Computed values

GFN1-xTB (tight binding) gives Se3W (Pm-3m) (+0.8% biaxial strain parallel to (001)) an E(ε) − E(0) of 2.429 meV/atom and a mean in-plane stress σ∥ (positive = tensile) of 1.602 GPa. PBEsol gives ordered Sc0.5Al0.5N (I4_1/amd) ((110)-plane biaxial strain: -4.5%, cell clamped out of plane) an E(ε) − E(0) of 85.41 meV/atom and a mean in-plane stress σ∥ (positive = tensile) of -33.75 GPa. PET-OMat-S+D3(BJ) (machine-learned potential) gives ordered Sc0.75In0.25N (Pmmm) (-2.4% biaxial strain parallel to (010)) an E(ε) − E(0) of 18.92 meV/atom and a mean in-plane stress σ∥ (positive = tensile) of -11.60 GPa. HSE06+D3(BJ) predicts that SSb4Se4Te (P2/m) ((001)-plane biaxial strain: -1.5%, cell clamped out of plane) has an E(ε) − E(0) of 5.245 meV/atom and a mean in-plane stress σ∥ (positive = tensile) of -1.901 GPa. PBEsol predicts that Ba2Nb2O7 (C2/m) (under uniaxial strain of -1.5% in the [010] direction) has an E(ε) − E(0) of 0.280 meV/atom and a σ_uniaxial (tensile > 0) of -0.291 GPa. PBEsol gives zinc-blende CdSe (under uniaxial strain of -1% in the [110] direction) an E(ε) − E(0) of 0.401 meV/atom and a σ_uniaxial (tensile > 0) of -0.441 GPa. r2SCAN gives B1 MgO (applied [001]–[110] shear of +1.5%) an E(ε) − E(0) of 1.019 meV/atom and a shear stress τ of 2.350 GPa. PET-OMat-S (machine-learned potential) predicts that Mg5O6Zn (P-3m1) (+2.25% biaxial strain parallel to (0001)) has an E(ε) − E(0) of 10.61 meV/atom and a mean in-plane stress σ∥ (positive = tensile) of 7.487 GPa. PET-OMat-S (machine-learned potential) gives L-FMg2N (-1% biaxial strain parallel to (110)) an E(ε) − E(0) of 1.637 meV/atom and a mean in-plane stress σ∥ (positive = tensile) of -2.360 GPa. r2SCAN+rVV10 predicts that M-type LuO4Ta (under uniaxial strain of -0.5% in the [001] direction) has an E(ε) − E(0) of 0.279 meV/atom and a σ_uniaxial (tensile > 0) of -1.516 GPa. MACE-MPA-0 (machine-learned potential) gives CuGdO2 (P6_3/mmc) (-2% biaxial strain parallel to (0001)) an E(ε) − E(0) of 7.253 meV/atom and a mean in-plane stress σ∥ (positive = tensile) of -3.594 GPa. optB88-vdW predicts that rhombohedral BaO3Ti (under uniaxial strain of +1.5% in the [11-20] direction) has an E(ε) − E(0) of 0.806 meV/atom and a σ_uniaxial (tensile > 0) of 1.565 GPa. rMS-RPBEl gives In3Ru (P4_2/mnm) (under uniaxial strain of +2.4% in the [110] direction) an E(ε) − E(0) of 4.707 meV/atom and a σ_uniaxial (tensile > 0) of 2.933 GPa. TPSS gives AlAs2B (R3m) ((0001)-plane biaxial strain: +2%, cell clamped out of plane) an E(ε) − E(0) of 8.670 meV/atom and a mean in-plane stress σ∥ (positive = tensile) of 3.604 GPa. r2SCAN predicts that GeSeSnTe (R3m) ((0001)-plane biaxial strain: +3%, cell clamped out of plane) has an E(ε) − E(0) of 15.58 meV/atom and a mean in-plane stress σ∥ (positive = tensile) of 2.766 GPa. SCAN gives ordered BeS0.5Se0.5 (P-4m2) (+2% biaxial strain parallel to (100)) an E(ε) − E(0) of 7.240 meV/atom and a mean in-plane stress σ∥ (positive = tensile) of 3.875 GPa. r2SCAN gives AgCsMgS2 (Cmme) (+1.5% biaxial strain parallel to (010)) an E(ε) − E(0) of 1.889 meV/atom and a mean in-plane stress σ∥ (positive = tensile) of 0.713 GPa. r2SCAN predicts that NbO4Sc (Cmc2_1) (+1.6% biaxial strain parallel to (001)) has an E(ε) − E(0) of 5.494 meV/atom and a mean in-plane stress σ∥ (positive = tensile) of 4.270 GPa. PBEsol gives cubic CdCl3Cs (Pm-3m) (+1.5% biaxial strain parallel to (001)) an E(ε) − E(0) of 2.317 meV/atom and a mean in-plane stress σ∥ (positive = tensile) of 0.986 GPa. vdW-DF2 predicts that wurtzite AsIn (P6_3mc) (under uniaxial strain of +1.6% in the [0001] direction) has an E(ε) − E(0) of 1.771 meV/atom and a σ_uniaxial (tensile > 0) of 1.122 GPa. r2SCAN gives Pb4SnSTe4 (R-3m) (+2% biaxial strain in the (10-10) plane, other dimensions held) an E(ε) − E(0) of 8.189 meV/atom and a mean in-plane stress σ∥ (positive = tensile) of 1.919 GPa. r2SCAN gives PtAu2 (C2/m) (+2.4% uniaxial strain along [100]) (remark: doubtful) an E(ε) − E(0) of 1.589 meV/atom. r2SCAN+D4 gives As5BGa4 (I-4m2) (under uniaxial strain of -2% in the [100] direction) an E(ε) − E(0) of 3.762 meV/atom and a σ_uniaxial (tensile > 0) of -2.975 GPa. LDA predicts that Ge-III (-1.5% biaxial strain parallel to (001)) has an E(ε) − E(0) of 5.097 meV/atom and a mean in-plane stress σ∥ (positive = tensile) of -2.683 GPa.